Computed values

tetragonal CuSrO₂, ε_[100] = +2.25%, uniaxial by HSEsol -> electronic density of states near the Fermi level (within about 0.2 eV) 0.139 states/eV per atom, ΔE vs. the undeformed cell 3.766 meV atom⁻¹, axial stress under uniaxial loading (tensile positive) 4.117 GPa
NiCuSrP₂ (I-4m2, tetragonal) by optB88-vdW -> electronic density of states near the Fermi level (within about 0.2 eV) 0.318 states/eV per atom
Si2GeSn (P3m1), at 1 GPa by optB88-vdW -> electronic density of states near the Fermi level (within about 0.2 eV) 0.123 states/eV per atom
Zr3NiO (Cmcm), -0.75% biaxial strain in the (010) plane by HLE17 -> electronic density of states near the Fermi level (within about 0.2 eV) 0.749 states/eV per atom
NbTa₂ZrSi₂ (Cm, monoclinic) by DFT-r2SCAN -> electronic density of states near the Fermi level (within about 0.2 eV) 0.582 states/eV per atom, directionally averaged resistivity–mean free path product 13.65 10⁻¹⁶ Ω m²
In₃AuBa (I4mm, tetragonal) by optPBE-vdW -> electronic density of states near the Fermi level (within about 0.2 eV) 0.426 states/eV per atom, Voigt–Reuss–Hill shear modulus 17.09 GPa, VRH Young's modulus 45.09 GPa, elastic tensor component C11 63.92 GPa, elastic tensor component C12 18.62 GPa, elastic tensor component C13 38.40 GPa
VTiHfN₃ (P3m1, trigonal), -0.8% (0001) biaxial strain by DFT-HSE06 -> electronic density of states near the Fermi level (within about 0.2 eV) 0.379 states/eV per atom, ΔE vs. the undeformed cell 1.714 meV atom⁻¹, average in-plane stress (σxx + σyy)/2 (tensile > 0) -2.666 GPa
Nb3Se2 (I4/mmm) by SCAN+rVV10 -> electronic density of states near the Fermi level (within about 0.2 eV) 0.375 states/eV per atom
Zn₃LaMg₂ (P6/mmm, hexagonal) by r2SCAN-L -> electronic density of states near the Fermi level (within about 0.2 eV) 0.443 states/eV per atom
InZr₂ (P6₃/mmc, hexagonal) by DFT-PBEsol -> electronic density of states near the Fermi level (within about 0.2 eV) 1.083 states/eV per atom, Voigt–Reuss–Hill shear modulus 50.85 GPa, VRH Young's modulus 131.9 GPa, elastic tensor component C11 182.2 GPa, elastic tensor component C12 97.09 GPa, elastic tensor component C13 51.59 GPa
HfAs₂ (P4/nmm, tetragonal) by DFT (LDA) -> electronic density of states near the Fermi level (within about 0.2 eV) 0.306 states/eV per atom
Al₂In₃N₄As (R3m, rhombohedral) by DFT-PBEsol (remark: doubtful) -> electronic density of states near the Fermi level (within about 0.2 eV) 0.054 states/eV per atom